LAK on r²SCAN geometries predicts that the F-43m GaP host with zinc incorporated at 1.56% of the gallium lattice positions (3.9×10²⁰ cm⁻³) (periodic array of neutral dopants, at the undoped r2SCAN lattice, no spin-orbit coupling) (remark: not checked against measurements) has a Fermi level below the valence band edge (undoped host with as many holes in rigid bands) of 0.132 eV and a density of states at the Fermi level (undoped host with as many holes in rigid bands) of 4.5e+21 per eV per cm³. TASK on r²SCAN geometries predicts that GaAlAs2:Mg (P-4m2, [Mg] = 3.4×10²⁰ cm⁻³, 3.12% of Ga sites) (ordered alloy, periodic array of neutral dopants, at the undoped r2SCAN lattice, no spin-orbit coupling) (remark: not checked against measurements) has a Fermi level below the valence band edge (undoped host with as many holes in jellium) of 0.126 eV. LAK on r²SCAN geometries predicts that the F-43m InSb host with tin incorporated at 3.12% of the antimony lattice positions (4.5×10²⁰ cm⁻³) (periodic array of neutral dopants, at the undoped r2SCAN+rVV10 lattice, no spin-orbit coupling) (remark: not checked against measurements) has a Fermi level below the valence band edge (undoped host with as many holes in rigid bands) of 0.198 eV and a density of states at the Fermi level (undoped host with as many holes in rigid bands) of 3.6e+21 per eV per cm³. TASK on r²SCAN geometries gives the F-43m CdTe host with nitrogen incorporated at 1.56% of the tellurium lattice positions (2.3×10²⁰ cm⁻³) (periodic array of neutral dopants, at the undoped r2SCAN+rVV10 lattice, no spin-orbit coupling) (remark: not checked against measurements) a Fermi level below the valence band edge of 0.075 eV and a Fermi level below the conduction band edge of 1.917 eV. DFT (r2SCAN) gives diamond (Fd-3m) with B_C defects at a concentration of 1.4×10²¹ cm⁻³ (site fraction 0.781%) (periodic array of neutral dopants, at the undoped r2SCAN lattice, no spin-orbit coupling) (remark: not checked against measurements) a Fermi level below the valence band edge of 0.325 eV and a Fermi level below the conduction band edge of 4.551 eV. LAK on r²SCAN geometries gives GaP (space group F-43m) doped with Ge to 1.5×10²¹ cm⁻³ (6.25% substitution of P) (periodic array of neutral dopants, at the undoped r2SCAN lattice, no spin-orbit coupling) (remark: not checked against measurements) a Fermi level below the valence band edge of 0.255 eV and a Fermi level below the conduction band edge of 2.239 eV. HSE06 on r²SCAN geometries gives InAlP2 (P-4m2) with Mg on 12.5% of the In sites (1.4×10²¹ cm⁻³) (ordered alloy, periodic array of neutral dopants, at the undoped r2SCAN lattice, no spin-orbit coupling) (remark: not checked against measurements) a Fermi level below the valence band edge of 0.285 eV and a Fermi level below the conduction band edge of 2.562 eV. LAK on r²SCAN geometries gives CdTe (F-43m) with Sb on 6.25% of the Te sites (9.0×10²⁰ cm⁻³) (periodic array of neutral dopants, at the undoped r2SCAN+rVV10 lattice, no spin-orbit coupling) (remark: not checked against measurements) a Fermi level below the valence band edge of 0.147 eV and a Fermi level below the conduction band edge of 1.428 eV. LAK on r²SCAN geometries predicts that the F-43m GaP host with magnesium incorporated at 3.12% of the gallium lattice positions (7.7×10²⁰ cm⁻³) (periodic array of neutral dopants, at the undoped r2SCAN lattice, no spin-orbit coupling) (remark: not checked against measurements) has a Fermi level below the valence band edge (undoped host with as many holes in rigid bands) of 0.208 eV and a density of states at the Fermi level (undoped host with as many holes in rigid bands) of 5.7e+21 per eV per cm³. DFT (r2SCAN) gives ZnSe (F-43m) with Li on 1.56% of the Zn sites (3.4×10²⁰ cm⁻³) (periodic array of neutral dopants, at the undoped r2SCAN lattice, no spin-orbit coupling) (remark: not checked against measurements) a Fermi level below the valence band edge (undoped host with as many holes in rigid bands) of 0.091 eV and a density of states at the Fermi level (undoped host with as many holes in rigid bands) of 5.7e+21 per eV per cm³. HSE06 on r²SCAN geometries predicts that the F-43m SiGe host with beryllium incorporated at 3.12% of the germanium lattice positions (7.3×10²⁰ cm⁻³) (ordered alloy, periodic array of neutral dopants, at the undoped r2SCAN lattice, no spin-orbit coupling) (remark: not checked against measurements) has a Fermi level below the valence band edge (undoped host with as many holes in rigid bands) of 0.446 eV and a density of states at the Fermi level (undoped host with as many holes in rigid bands) of 5.4e+21 per eV per cm³. HSE06 on r²SCAN+rVV10 geometries gives Cd-doped γ-InSe (space group R3m), 3.12% Cd on the In sublattice, 5.3×10²⁰ cm⁻³ (bulk layered crystal, periodic array of neutral dopants, site beside 3 Se and 1 In (in its layer's lower half, along z), at the undoped r2SCAN+rVV10 lattice, site symmetry 3m, no spin-orbit coupling) (remark: not checked against measurements; another form is close in energy, and other methods may prefer it) a Fermi level below the valence band edge of 0.309 eV and a Fermi level below the conduction band edge of 1.357 eV.